DFT results

compound & symmetry & method & remark & formation energy referenced to the I4/mmm phases of CaHf2Ir2 and CaZr2Ir2 [meV atom⁻¹] \\
\hline
ordered CaHf1.5Zr0.5Ir2 & No. 21 & MS2 & doubtful: it includes the strain energy of another functional's geometry & 1.114 \\